compound  space group  functional  computed E_g [eV]
Sc2GaSiSe4  P-3m1, trigonal  HSE06  1.24